First-principles data

With DFT (PBE), we obtain for the (110) surface of ScAlN2 in P4/mmm (6.5 Å film) a ⟨dNN⟩ of 2.079 Å, a geometric slab thickness excluding atomic radii of 4.410 Å and a minimum interatomic distance of 1.968 Å.

Calculations on the (100) surface of Si₃CGe₂ in I-4m2 (film thickness: 3.7 Å, termination: H) with DFT (PBEsol) yield a slab thickness between the outermost non-H nuclei of 2.688 Å and a closest contact distance among atoms other than hydrogen of 1.982 Å.

With DFT (PBEsol), we obtain for the (11-20) surface of CoNiSi₄ in R-3m (thickness t = 7.5 Å) a work function Φ of 5.0 eV.

With DFT (PBEsol), we obtain for a (110) film of PtGa (roughly 10 Å in thickness, outermost Ga sites occupied by Mg) a work function Φ of 3.8 eV.